rev-vdW-DF2 run on reaction Cu(hfac)(vtms)* → Cu(vtms)* + hfac* on Al-terminated θ-CuAl2(001) precovered with 21.9 Cu per nm², 1.83 nm² cell, hfac: hexafluoroacetylacetonate, vtms: vinyltrimethylsilane, SiC5H12 (remark: the saddle has no imaginary mode on a rigid slab; the surface itself rearranges; counts from the reactant's rearranged layer; the layer is metastable) finished: Cu-O distance in the transition state (breaking bond) = 2.87 Å, net Bader charge on the adsorbate in the transition state = -0.61 e, zero-point correction to the forward barrier = 0.01 eV